Calculated properties

- CaB2C6 [Fmm2]: Boltzmann equation in r2SCAN+rVV10 Wigner coherence term as a fraction of the total lattice thermal conductivity at 300 K (r2SCAN, Boltzmann transport) 0.92 %, ratio of largest to smallest principal lattice thermal conductivity at 300 K from the phonon Boltzmann equation at the r²SCAN level 7.22, lattice thermal conductivity along the least conductive direction at 300 K (BTE, r2SCAN) 11.06 W/m·K, mean fractional phonon linewidth at T = 300 K from r²SCAN Boltzmann transport calculations 0.97 %, average lattice thermal conductivity at 300 K from the Boltzmann transport equation with r2SCAN 53.25 W/m·K
- AgZn2InS4 [I-42m]: Boltzmann equation in r2SCAN Wigner coherence term as a fraction of the total lattice thermal conductivity at 300 K (r2SCAN, Boltzmann transport) 2.52 %, ratio of largest to smallest principal lattice thermal conductivity at 300 K from the phonon Boltzmann equation at the r²SCAN level 1.14, lattice thermal conductivity along the least conductive direction at 300 K (BTE, r2SCAN) 3.47 W/m·K, mean fractional phonon linewidth at T = 300 K from r²SCAN Boltzmann transport calculations 1.41 %, average lattice thermal conductivity at 300 K from the Boltzmann transport equation with r2SCAN 3.80 W/m·K
- Ca3Si2P4 [P21/c]: Boltzmann equation in r2SCAN+rVV10 Wigner coherence term as a fraction of the total lattice thermal conductivity at 300 K (r2SCAN, Boltzmann transport) 7.05 %, ratio of largest to smallest principal lattice thermal conductivity at 300 K from the phonon Boltzmann equation at the r²SCAN level 1.27, lattice thermal conductivity along the least conductive direction at 300 K (BTE, r2SCAN) 6.10 W/m·K, mean fractional phonon linewidth at T = 300 K from r²SCAN Boltzmann transport calculations 0.77 %, average lattice thermal conductivity at 300 K from the Boltzmann transport equation with r2SCAN 6.81 W/m·K
- Sc4GeTe4 [C2/m]: Boltzmann equation in r2SCAN Wigner coherence term as a fraction of the total lattice thermal conductivity at 300 K (r2SCAN, Boltzmann transport) 2.52 %, mean fractional phonon linewidth at T = 300 K from r²SCAN Boltzmann transport calculations 1.17 %
- Mg2TaN3 [Cmc21]: Boltzmann equation in r2SCAN Wigner coherence term as a fraction of the total lattice thermal conductivity at 300 K (r2SCAN, Boltzmann transport) 0.44 %, ratio of largest to smallest principal lattice thermal conductivity at 300 K from the phonon Boltzmann equation at the r²SCAN level 1.20, lattice thermal conductivity along the least conductive direction at 300 K (BTE, r2SCAN) 31.40 W/m·K, mean fractional phonon linewidth at T = 300 K from r²SCAN Boltzmann transport calculations 0.59 %, average lattice thermal conductivity at 300 K from the Boltzmann transport equation with r2SCAN 33.73 W/m·K, mean phonon thermal conductivity κph at 300 K and 20 nm grain size calculated with the r2SCAN functional 7 W/m·K
- Ti3WN6 [Cmc21]: Boltzmann equation in r2SCAN Wigner coherence term as a fraction of the total lattice thermal conductivity at 300 K (r2SCAN, Boltzmann transport) 12.39 %, ratio of largest to smallest principal lattice thermal conductivity at 300 K from the phonon Boltzmann equation at the r²SCAN level 2.37, lattice thermal conductivity along the least conductive direction at 300 K (BTE, r2SCAN) 2.73 W/m·K, mean fractional phonon linewidth at T = 300 K from r²SCAN Boltzmann transport calculations 2.35 %, average lattice thermal conductivity at 300 K from the Boltzmann transport equation with r2SCAN 5.04 W/m·K, mean phonon thermal conductivity κph at 300 K and 20 nm grain size calculated with the r2SCAN functional 2.88 W/m·K
- ZnIn2SnP4 [I-42m]: Boltzmann equation in r2SCAN+rVV10 Wigner coherence term as a fraction of the total lattice thermal conductivity at 300 K (r2SCAN, Boltzmann transport) 0.18 %, ratio of largest to smallest principal lattice thermal conductivity at 300 K from the phonon Boltzmann equation at the r²SCAN level 1.00, lattice thermal conductivity along the least conductive direction at 300 K (BTE, r2SCAN) 39.71 W/m·K, mean fractional phonon linewidth at T = 300 K from r²SCAN Boltzmann transport calculations 0.33 %, average lattice thermal conductivity at 300 K (r2SCAN+rVV10) 39.72 W/m·K
- InAsSe [Pnma]: Boltzmann equation in r2SCAN+rVV10 Wigner coherence term as a fraction of the total lattice thermal conductivity at 300 K (r2SCAN, Boltzmann transport) 1.49 %, ratio of largest to smallest principal lattice thermal conductivity at 300 K from the phonon Boltzmann equation at the r²SCAN level 11.78, lattice thermal conductivity along the least conductive direction at 300 K (BTE, r2SCAN) 0.93 W/m·K, mean fractional phonon linewidth at T = 300 K from r²SCAN Boltzmann transport calculations 1.38 %, average lattice thermal conductivity at 300 K from the Boltzmann transport equation with r2SCAN 5.35 W/m·K